Calculated properties

Calculations on kagome LuMn6Sn6 in P6/mmm with DFT-PBE yield a heat of formation of -0.1 eV atom⁻¹.
Calculations on Pd5Pt2Co in I4/mmm, No. 139 (FM) with DFT (r2SCAN) yield a unit cell dimension a of 3.869 Å, a c of 15.70 Å, a density ρ of 13.87 g cm⁻³ and an average nearest-neighbor distance ⟨d_NN⟩ of 2.714 Å.
With rigid-ion Morse (force field), we obtain for lithium niobate-type TiMgO3 (biaxially strained by +1% in the (0001) plane) an elastic strain energy of 2.410 meV atom⁻¹ and a mean in-plane normal stress in the tension-positive convention of 3.736 GPa.
Calculations on Zn2Au2Ba3P4 in P-3m1, No. 164 (pressure: 4 GPa) with DFT (r2SCAN) yield a unit cell dimension a of 4.246 Å, a c of 16.22 Å, a density ρ of 6.954 g cm⁻³, an average nearest-neighbor distance ⟨d_NN⟩ of 2.659 Å, a shortest Ba–neighbor distance in the first coordination shell of 3.174 Å and a longest Ba bond length in the first coordination shell of 3.605 Å.
Calculations on C4H14Br2CoN2O6 in P21/c, No. 14 with hybrid DFT (HSE06) yield a total magnetic moment per atom of 0.1 Bohr magnetons per atom.
With PBEsol+DMFT, we obtain for GdNi2P2 in I4/mmm a largest local d moment surviving at long times in the paramagnet of 0.021 μ_B, a largest equal-time local magnetic moment of any d shell of 0.967 μ_B and a m*/m_band of 1.144.
With r2SCAN+rVV10, we obtain for Ge3AsO4F3 in R3 an average volume per atom of 16 Å^3/atom.
With DFT-PBEsol, we obtain for NaCN in R3m a heat of formation of -0.1 eV atom⁻¹. In the lab, NaCN (Fm-3m) shows a formation enthalpy of -87.49 kJ/mol (298 K).
Calculations on InCo4Pt in P-6m2, No. 187 with DFT-PBEsol yield a density ρ of 11.70 g cm⁻³, an average nearest-neighbor distance ⟨d_NN⟩ of 2.401 Å, a unit cell dimension a of 4.195 Å, a c of 5.083 Å and an average distance from the Co site to its first coordination shell of 2.667 Å.
With r2SCAN-L, we obtain for Al7Ag2LaCa2 in R-3m, No. 166 a mean density of states in a window of roughly ±0.4 eV centred on E_F of 0.406 states/eV per atom.
With hybrid DFT (HSE06), we obtain for GeSi2 in P-3m1, No. 164 a calculated energy band gap of 0.8 eV.
With WC, we obtain for Cu3Ag2Rh in P3m1, No. 156 a calculated energy band gap of 0.0 eV.
With MACE-MPA-0 (machine-learned potential), we obtain for AgCuSb2O4 in Pmn21, No. 31 (remark: doubtful: it relaxed to a cell whose proportions differ from the given one's by over 8%) a heat of formation of -0.9 eV atom⁻¹.
Calculations on SnHfS2Te2 in Imma, No. 74 with SCAN (remark: doubtful: it includes the strain energy of another functional's geometry) yield a heat of formation of -0.7 eV atom⁻¹.
Calculations on SOCl2 in P21/c (at 2 GPa) with HSE06+D3 yield a unit cell dimension a of 8.491 Å, a b of 5.612 Å, a c of 7.263 Å, a density ρ of 2.320 g cm⁻³, an average nearest-neighbor distance ⟨d_NN⟩ of 1.741 Å and a shortest O–neighbor distance in the first coordination shell of 1.431 Å.
Calculations on Sn2Ge2Si3 in R3m, No. 160 (biaxially strained by +1.6% in the (0001) plane) with GFN1-xTB (tight binding) yield an elastic strain energy of 4.077 meV atom⁻¹ and a mean in-plane normal stress in the tension-positive convention of 1.599 GPa.